Calculated properties

## ferroelectric LiTaO3, chlorine interstitial defect (Cl(i))
DD-RSH-CAM results
remark: the guest may have taken a host atom's site
nearest-neighbour Cl–O distance, charge state +5: 1.48 Å